Formula	Symmetry	System	Functional	Result
barium platinum sulfide (BaPt2S3)	P4_12_12, No. 92	(101) surface plane, terminated by half a plane of Pt, with Ba beneath	r2SCAN meta-GGA	displacement of surface platinum atoms away from the middle of the slab -0.23 Å
intermetallic Co2Al9(010)	P2_1/c, No. 14	Al-terminated, with Al beneath	r2SCAN meta-GGA	displacement of surface aluminum atoms away from the middle of the slab -0.66 Å
rock-salt CaS(100)	-	CaS-terminated, with CaS beneath	r2SCAN meta-GGA	displacement of surface calcium atoms away from the middle of the slab -0.07 Å; displacement of surface sulfur atoms away from the middle of the slab 0.02 Å
BaNi2P2	I4/mmm	(103) surface, ending in Ni over BaP2	r2SCAN meta-GGA	displacement of surface nickel atoms away from the middle of the slab -0.41 Å
manganese nitride (Mn6N)	C2/m, No. 12	(001) surface plane, terminated by half a plane of N, with 3 Mn beneath	r2SCAN meta-GGA	displacement of surface nitrogen atoms away from the middle of the slab -0.25 Å
Al6Ge5	R-3c	(10-11) surface, ending in Al over Al and Ge	r2SCAN meta-GGA	displacement of surface aluminum atoms away from the middle of the slab -0.64 Å
potassium sodium gallium phosphide (K2NaGaP2)	Ibam, No. 72	(101) surface plane, P-terminated, with K2NaGa beneath	r2SCAN+rVV10	displacement of surface phosphorus atoms away from the middle of the slab -0.11 Å
bismuth nickel selenide (BiNiSe)	P2_13, No. 198	(100) surface plane, BiSe-terminated, with Ni beneath	r2SCAN meta-GGA	displacement of surface selenium atoms away from the middle of the slab -0.07 Å; displacement of surface bismuth atoms away from the middle of the slab -0.01 Å
α-BaZn2As2	Pnma	(001) surface, ending in Ba over As	r2SCAN meta-GGA	displacement of surface barium atoms away from the middle of the slab -0.22 Å
fluorite-type NpH2(110)	-	NpH2-terminated, with NpH2 beneath	r2SCAN meta-GGA	displacement of surface neptunium atoms away from the middle of the slab -0.14 Å; displacement of surface hydrogen atoms away from the middle of the slab 0.05 Å
Ca2PdPtSn4	Amm2	(010) surface, ending in Ca2PdPtSn4 over Ca2PdPtSn4	r2SCAN meta-GGA	displacement of surface calcium atoms away from the middle of the slab -0.03 Å; displacement of surface palladium atoms away from the middle of the slab -0.19 Å; displacement of surface platinum atoms away from the middle of the slab -0.26 Å; displacement of surface tin atoms away from the middle of the slab 0.18 Å
strontium yttrium aluminum sulfide (Sr2YAlS5)	Cmc2_1, No. 36	(010) surface plane, S-terminated, with S beneath	r2SCAN meta-GGA	displacement of surface sulfur atoms away from the middle of the slab -0.12 Å
RbH2PO3(100)	P2_1/c, No. 14	H-terminated, with P, O, RbO and O beneath	r2SCAN meta-GGA	displacement of surface hydrogen atoms away from the middle of the slab 0.39 Å
BaGe2O5(001)	Cmce, No. 64	Ba-terminated, with 2 O beneath	r2SCAN meta-GGA	displacement of surface barium atoms away from the middle of the slab -0.14 Å
La6SiSe3S2(100)	C2/m, No. 12	La2SeS-terminated, with La2SiSe beneath	r2SCAN+rVV10	displacement of surface selenium atoms away from the middle of the slab 0.16 Å; displacement of surface sulfur atoms away from the middle of the slab 0.04 Å
zirconium nickel germanide (ZrNiGe)	Pnma, No. 62	(100) surface plane, terminated by half a plane of Zr, with half a plane of Zr and Ni beneath	r2SCAN meta-GGA	displacement of surface zirconium atoms away from the middle of the slab -0.27 Å
CrSnO4	Cmmm	(010) surface, ending in O over CrSnO2	r2SCAN meta-GGA	displacement of surface oxygen atoms away from the middle of the slab 0.01 Å
hafnium aluminum carbide (Hf3Al4C6)	R-3m, No. 166	(10-17) surface plane, Al-terminated, with C and C beneath	r2SCAN meta-GGA	displacement of surface aluminum atoms away from the middle of the slab -0.21 Å
Sc3Sb2Te	Immm	(011) surface, ending in half a plane of Te over Sc	r2SCAN+rVV10	displacement of surface tellurium atoms away from the middle of the slab 0.13 Å
sodium neodymium osmium oxide (NaNd2OsO6)	P2_1/c, No. 14	(001) surface plane, terminated by half a plane of Nd, with O, O, O, NaOs, O, O, O, 2 Nd and O beneath	r2SCAN meta-GGA	displacement of surface neodymium atoms away from the middle of the slab -0.38 Å
magnesium iron vanadium oxide (Mg3Fe4V6O24)	P-1, No. 2	(010) surface plane, terminated by O (out of FeO3), with FeO2 (out of FeO3) and V beneath	r2SCAN+U	displacement of surface oxygen atoms away from the middle of the slab -0.14 Å
intermetallic SrHg3(10-10)	P6_3/mmc, No. 194	Sr-terminated, with Hg beneath	r2SCAN meta-GGA	displacement of surface strontium atoms away from the middle of the slab -0.29 Å
CaZn2N2	P-3m1	(01-11) surface, ending in N over CaZn2	r2SCAN meta-GGA	displacement of surface nitrogen atoms away from the middle of the slab 0.11 Å
V2O5P(110)	I4_1/amd, No. 141	terminated by half a plane of V2O4, with OP, V2O4 and OP beneath	r2SCAN meta-GGA	displacement of surface vanadium atoms away from the middle of the slab -0.35 Å